DFT results

At the r²SCAN level, Mg_Si in ordered Ge₀.₂₅Si₀.₇₅ (P4̄m2) (ordered alloy, host site 2g (neighbors: 2 × Si, 2 × Ge, ⟨d⟩ = 2.38 Å)) (remark: may be far off, from a poor partition) shows a Bader charge of the Mg atom (defect charge -1) of 1.51 e and a Bader charge of the Mg atom (defect charge -2) of 1.53 e.